DFT results

| formula | symmetry | system | functional | remark | result | expt. |
|---|---|---|---|---|---|---|
| trigonal Pb₄SiGe₃ | #156 | - | hybrid DFT (HSE06) | - | lowest q = 0 optical phonon frequency ν_opt (minus sign if imaginary) 26.63 cm^-1 | - |
| triclinic I₈Br₃Cl | #1 | - | rVV10 | - | mean interatomic distance between chlorine and its 2 nearest neighbouring atoms 2.687 angstrom | - |
| eta-Mn₃N₂ | #139 | (001) in-plane biaxial strain of -1.5% | DFT (r2SCAN) | - | total magnetic moment per atom 0.00 μB/atom | - |
| orthorhombic In₄AsP₂Te | #65 | - | hybrid DFT (HSE06) | - | D(E) averaged from about 0.2 eV below to about 0.2 eV above E_F 0.240 states/eV per atom | - |
| orthorhombic FeRhPt₄ | #38 | - | DFT (PBEsol) | - | theoretical energy band gap 0.00 eV | - |
| orthorhombic Ca₄NAsTe | #63 | - | DFT (PBEsol) | - | B_0 54 GPa | - |
| tetragonal In₂SnPb | #119 | uniaxial strain ∥ [010]: +1% | DFT (LDA) | - | D(E) averaged from about 0.2 eV below to about 0.2 eV above E_F 0.512 states/eV per atom; elastic strain energy 0.172 meV atom⁻¹; axial stress under uniaxial loading (tensile positive) 0.168 GPa | - |
| Cr2MoFe | Fm-3m | - | DFT (PBEsol) | not the ground state | c44 119.3 GPa; largest on-site spin moment 1.875 Bohr magnetons; VRH Poisson's ratio 0.313; longitudinal sound velocity v_l (polycrystalline) 6.660 km s⁻¹; polycrystalline transverse sound velocity 3.472 km s⁻¹; Debye characteristic temperature from elastic data 503.0 K | - |
| Ta2Si | I4/mcm | +1.2% uniaxial strain along [100] | HISS | - | atomic volume 15.9 A^3/atom | - |
| B2 TiCo | #221 | - | DFT (LDA) | doubtful | atomic volume 12.2 A^3/atom | - |
| TiS | Cmcm | - | RPA@r2SCAN | - | ΔH_f -1.62 eV/atom | TiS (NiAs type, P63/mmc): formation enthalpy = -271.96 kJ/mol, or -1.4093 eV/atom (298 K) |
| La3Ga2 | I4/mmm | +1.5% biaxial strain in the (001) plane | HSEsol | - | D(E) averaged from about 0.2 eV below to about 0.2 eV above E_F 0.989 states/eV per atom; elastic strain energy 1.084 meV atom⁻¹; half-trace of the in-plane stress tensor (compression negative) 0.586 GPa | - |
| hexagonal TiPtSi | #186 | - | DFT (r2SCAN) | - | theoretical density 9.757 g/cm³; average nearest-neighbor distance ⟨d_NN⟩ 2.515 angstrom; unit cell dimension a 4.120 angstrom; unit-cell parameter c 6.276 angstrom; minimum distance from Pt to any other atom 2.461 angstrom | - |
| rhombohedral CsSnBr₃ | #167 | - | DFT (r2SCAN) | - | frequency of the highest optical mode at Γ in the computed cell 153.2 cm^-1 | - |
| wurtzite-derived Mg₂PN₃ | - | - | vdW-DF3-opt2 | - | ΔH_f -1.10 eV/atom | - |
| tetragonal RhPt | #123 | - | r2SCAN+rVV10 | - | D(E) averaged from about 0.2 eV below to about 0.2 eV above E_F 1.673 states/eV per atom; Fermi-surface average of v_F 4.061 10⁵ m/s | - |
| tetragonal Al₇NP₆ | #119 | - | DFT (PBEsol) | - | ΔH_f -0.60 eV/atom | - |
| hexagonal TaZnNi | #194 | - | hybrid DFT (HSE06) | - | atomic volume 14.0 A^3/atom | - |
| orthorhombic HfPb₂GeO₈ | #35 | - | hybrid DFT (HSE06) | - | theoretical energy band gap 1.77 eV | - |
| orthorhombic TaPt | #63 | under biaxial strain of +3% in the (010) plane, other dimensions fixed | hybrid DFT (HSE06) | - | theoretical energy band gap 0.00 eV | unstrained TaPt (phase not stated): band gap = 0 eV (a metal, no gap) |
| CdHgZn2Te4 | Cm | - | PET-OMat-S (machine-learned potential) | - | atomic volume 32.9 A^3/atom | - |
| TiNiSi4 | R-3m | -0.75% uniaxial strain along [11-20] | DFT (r2SCAN) | - | atomic volume 14.6 A^3/atom | - |
| rhombohedral Ti₂AlC | #160 | - | DFT (PBEsol) | - | ΔH_f -0.75 eV/atom | - |
| tetragonal IrCu₃ | #139 | - | PET-MAD-S 1.6 (machine-learned potential) | - | B_0 190 GPa | - |